First-principles data

Formula	Symmetry	Case	Functional	Remark	Result
La4Sc	I4/mmm	(110) surface, 5.1 Å film	DFT-r2SCAN	-	mean density of states in a window of roughly ±0.2 eV centred on EF 2.061 states/eV per atom
HfIr2Zn	Fm-3m	V_{Hf}[0] defect, 32-atom host supercell, chemical potentials taken from the elemental phases	DFT-r2SCAN	-	formation energy 5.41 eV
NbW2MoCo8	P-4m2	neutral Co vacancy (site 2 of 2), 24-atom cell, from the pure elements	DFT-PBEsol	-	formation energy 1.76 eV
Zr8NO2	P-3m1	-	SevenNet-0 (machine-learned potential)	-	ΔHf -1.27 eV atom⁻¹
MgLaPt	P4/nmm	Cd substituting for Mg, 1 in 8	DFT-PBEsol	-	mean density of states in a window of roughly ±0.4 eV centred on EF 0.643 states/eV per atom
Te2As2S	P-1	isolated sheet, number of layers: 1	rVV10	-	ΔHf 0.06 eV atom⁻¹
HfTiNb4Ga6	C2/m	-	DFT-r2SCAN	-	ρ_calc 8.542 g/cm3; mean nearest-neighbour distance 2.821 Å; a-axis length 8.119 Å; lattice parameter b 8.181 Å; cell parameter along the c axis 6.286 Å; conventional unit cell angle β 108.8 degrees
MnPt4Co5	P4/m	-	N12	doubtful: it includes the strain energy of another functional's geometry	ΔHf -0.05 eV atom⁻¹
TiNb2Si5Ge	C2	-	DFT-PBEsol	-	V/N 14.4 A^3/atom
YNi4Sn6	I-42m	-	DFT-r2SCAN	-	ΔHf -0.26 eV atom⁻¹
TiPt3S3Te4Se	Cm	-	EV93	-	calculated Eg 0.00 eV
Zr2TaFe	P4mm	-	DFT-PBEsol	without LO-TO splitting	ω_max(Γ) 210 cm⁻¹
Rh4Cu2Ag3	Immm	-	DFT-PBEsol	-	ΔHf 0.24 eV atom⁻¹
LiMnO2	Fddd	V_{O}[0] defect, 32-atom host supercell, chemical potentials taken from the elemental phases	DFT-r2SCAN	-	formation energy 4.31 eV
Ba3InSe4Cl	I4/mcm	In_{i}[0] defect, 36-atom host supercell, chemical potentials taken from the elemental phases	PET-OMat-S+D3(BJ) (machine-learned potential)	doubtful	formation energy 1.98 eV
fct CoPt	-	Ir_{Pt} defect, 25% Ir doping	TM	-	mean density of states in a window of roughly ±0.4 eV centred on EF 1.122 states/eV per atom; spin polarization around the Fermi energy -31.82 %; total spin magnetic moment of the cell 9 μB; largest single-site spin moment (m_max) 1.854 μB